Calculated properties

In$_{5}$Sn$_{6}$ in C2/m, (110) face, 10.8 Å thick; LDA; density of states within about 0.2 eV of the Fermi level 0.441 states/eV per atom
Au$_{2}$Ag$_{12}$In$_{5}$ in C2/m, (010) face, 7.7 Å thick; GGA-PBEsol; density of states within about 0.2 eV of the Fermi level 0.344 states/eV per atom
BaLaNi$_{2}$As$_{2}$ in P$\bar{3}$m1, (11$\bar{2}$0) face, 4.1 Å thick; HSEsol; density of states within about 0.2 eV of the Fermi level 0.429 states/eV per atom
Ba2Sr3Pd in Immm, (100) surface, 11.0 Å film; r²SCAN; density of states within about 0.2 eV of the Fermi level 1.089 states/eV per atom
TiCoGe$_{2}$ in P4/nmm, (100) face, 3.7 Å thick; LDA (remark: doubtful); density of states within about 0.2 eV of the Fermi level 0.649 states/eV per atom
VIrCuGa, (110) film, thickness ~10 Å, Au replacing the outermost Cu atoms; HISS (remark: doubtful: a missing or small moment may come from starting with too little spin, or none); density of states within about 0.2 eV of the Fermi level 0.404 states/eV per atom
Mg$_{4}$Zn$_{3}$ in P6$_{3}$/m, (0001) face, 6.9 Å thick; r²SCAN; density of states within about 0.2 eV of the Fermi level 0.326 states/eV per atom
Ir2Pt in P-3m1, (0001) surface, 6.7 Å film; GGA-PBEsol; density of states within about 0.2 eV of the Fermi level 1.662 states/eV per atom
molybdenum monophosphide in I4$_{1}$md, (110) face, 5.6 Å thick; r²SCAN+SOC; density of states within about 0.2 eV of the Fermi level 1.016 states/eV per atom
PdNi$_{2}$P, (010) film, ≈8-Å-thick layer with the outermost Pd substituted by Pt, indices in the ordered crystal's lattice basis; HSE06; density of states within about 0.2 eV of the Fermi level 0.335 states/eV per atom
Sc$_{4}$TiIn$_{5}$ in P4/mmm, (101) face, 9.3 Å thick; r²SCAN (remark: doubtful: two programs disagree under PBEsol); density of states within about 0.2 eV of the Fermi level 0.641 states/eV per atom; largest spin moment on one atom 0.761 μB
BaYCo$_{4}$P$_{4}$ in P4/mmm; HISS; density of states within about 0.2 eV of the Fermi level 0.245 states/eV per atom